First-principles data

| Compound | Case | Theory | Remark | ²⁹Si Fermi contact term [MHz] | Anisotropic ²⁹Si hyperfine constant b (A∥ = a + 2b) [MHz] |
|---|---|---|---|---|---|
| 4H-SiC | complex formed by a P dopant on a Si site and a vanadium dopant on a Si site, 4H polytype, charge 0, spin 1, on the quasi-cubic site of Si and the quasi-cubic site of Si, about C1 symmetry, nucleus: Si with 4 C at 1.85 to 1.90 Å, 3.09 Å from the atom with the most spin | PBEsol on HSE06 geometries | the isotropic part lacks core polarization | -21.6 | -1.18 |
| Si | Clᵢ, charge 0, spin 1/2, about C2 symmetry, nucleus: Si with 4 Si at 2.33 to 2.36 Å, 5.51 Å from the atom with the most spin, mean of 4 alike | r2SCAN on HSE06 geometries | the cell is far too small for this state; sensitive to the k-mesh; the isotropic part lacks core polarization | -14.0 | -0.51 |